First-principles data

| crystal | case | method | remark | mean C 1s BE shift vs. defect-free bulk in the initial-state approximation (2 atoms 3.6 Å from the defect centre, lower-valued of 2 groups at this distance) [eV] | initial-state chemical shift of the carbon 1s binding energy, referenced to the perfect lattice, for the atom with the higher value of 2 distinct kinds lying 3.6 Å from the centre of the defect [eV] |
|---|---|---|---|---|---|
| 4H-SiC | Ti–F complex (TiSi–FC), 4H, q = -1, sites: C (4 Si at 1.89 Å) and Si (4 C at 1.89–1.90 Å) | r2SCAN meta-GGA | such values missed their lab check | -0.64 | -0.24 |